Computed values

Crystal & Symmetry & System & Method & Remark & Result \\
\hline
Al2BPAs2 & No. 156 & +0.5% biaxial strain in the (0001) plane & MACE-MPA-0 (machine-learned potential) & - & strain-induced change in total energy 0.380 meV per atom; average of the two in-plane principal stresses (tension taken as positive) 0.629 GPa \\
GeSi5 & No. 156 & -0.75% biaxial strain in the (0001) plane & GFN1-xTB (tight binding) & - & strain-induced change in total energy 1.421 meV per atom; average of the two in-plane principal stresses (tension taken as positive) -1.368 GPa \\
W2AlGaS8 & No. 8 & +2.25% shear strain between [010] and [100] & PET-OMat-S (machine-learned potential) & - & strain-induced change in total energy 0.996 meV per atom; shear stress component 0.750 GPa \\
Cu3Au-type Mn3Ge & - & +2% biaxial strain in the (001) plane, other dimensions held & PET-OMat-S (machine-learned potential) & - & strain-induced change in total energy 11.92 meV per atom; average of the two in-plane principal stresses (tension taken as positive) 7.859 GPa \\
Ba3NiO4 & No. 167 & -2.4% uniaxial strain along [11-20] & MACE-MPA-0+D3(BJ) (machine-learned potential) & - & strain-induced change in total energy 3.674 meV per atom; axial stress under uniaxial loading (tensile positive) -2.706 GPa \\
In3GaSeS3 & No. 6 & -3% biaxial strain in the (001) plane & PET-OMat-S (machine-learned potential) & - & strain-induced change in total energy 5.502 meV per atom; average of the two in-plane principal stresses (tension taken as positive) -1.087 GPa \\
GaAl2N2P & No. 8 & +1.2% biaxial strain in the (100) plane & PET-OMat-S (machine-learned potential) & - & strain-induced change in total energy 3.487 meV per atom; average of the two in-plane principal stresses (tension taken as positive) 3.298 GPa \\
Mg2Sn2P3As & No. 5 & +2.25% biaxial strain in the (001) plane & GGA-PBEsol & - & strain-induced change in total energy 6.973 meV per atom; average of the two in-plane principal stresses (tension taken as positive) 1.926 GPa \\
orthorhombic BaSi2 & Pnma & +1.6% biaxial strain in the (010) plane & GGA-PBEsol & - & strain-induced change in total energy 2.682 meV per atom; average of the two in-plane principal stresses (tension taken as positive) 0.932 GPa \\
Mg3Te2S & Cc & +1.5% biaxial strain in the (001) plane & PET-MAD-S 1.6 (machine-learned potential) & - & strain-induced change in total energy 3.216 meV per atom; average of the two in-plane principal stresses (tension taken as positive) 1.160 GPa \\
TeS & P1 & -2% biaxial strain in the (001) plane & PET-OMat-S+D3(BJ) (machine-learned potential) & - & strain-induced change in total energy 1.982 meV per atom; average of the two in-plane principal stresses (tension taken as positive) -0.620 GPa \\
Nb3CuAu2Zn6 & No. 65 & -3.6% uniaxial strain along [010] & HISS+SOC & doubtful & strain-induced change in total energy 5.905 meV per atom \\